First-principles data

Calculations on the initial uptake of MoCl5 after the inhibitor (dimethylamino)trimethylsilane (100 Pa; a layer with a one-molecule gap in each cell wherever it stays) on bare TiN(100) versus amorphous SiO2 with 4.1 OH per nm² (precursor at 10 Pa) with transition-state theory on rev-vdW-DF2//r2SCAN+rVV10 (no better than guessing on published processes) (remark: this method missed its lab check on sticking probabilities; first steps on ideal surfaces, not a film's selectivity; one patch of a glass that a learned potential made; the slab has a lower form; this approach missed its lab check on selectivity) yield a lg of the uptake rate on TiN(100) relative to that on SiO2, at 250 °C of 8.4.